DFT results

When LaNa3As2 [C2/m, monoclinic] is calculated with PET-OMAD-S (machine-learned potential), the bulk modulus B_0 is 39 GPa.
When Sc3AsSe2 [C2/m, monoclinic] is calculated with DFT-PBEsol, the bulk modulus B_0 is 90 GPa.
When hexagonal LaCl3 [P6_3/m, hexagonal] is calculated with DFT (r2SCAN), the bulk modulus B_0 is 36 GPa. Measurements on it find a bulk modulus of 30.1 GPa.
When Cu2TeBr6 [R-3, rhombohedral] is calculated with rVV10, the bulk modulus B_0 is 20 GPa.
We ran SevenNet-0+D3(BJ) (machine-learned potential) on Al5In2As6Sb [R3m, rhombohedral] and found that its bulk modulus B_0 is 62 GPa.
When ordered Al2Se2Te0.5S0.5 [Pmm2, orthorhombic] is calculated with PET-OMat-S+D3(BJ) (machine-learned potential), the bulk modulus B_0 is 27 GPa.
We ran PET-OMat-S (machine-learned potential) on Cu3Pt6WMo2 [Cmmm, orthorhombic] and found that its bulk modulus B_0 is 208 GPa.
We ran PET-OMAD-S (machine-learned potential) on NaAlI4 [I-4] (remark: doubtful: it relaxed to a cell whose proportions differ from the given one's by over 8%) and found that its bulk modulus B_0 is 4 GPa.